When the Rh(CH3)(PF3)2/Rh(100) adsorption system is calculated with rev-vdW-DF2 (remark: a bond is so stretched that an adsorbate may be little more than its pieces), the shortest bond from adsorbate Rh to surface Rh is 2.54 Å, the shortest bond from adsorbate C to surface Rh is 2.10 Å, the shortest bond from adsorbate P to surface Rh is 2.17 Å, the Rh-C bond length within the adsorbate is 2.32 Å, the Rh-H bond length within the adsorbate is 1.87 Å and the C-H bond length within the adsorbate is 1.17 Å.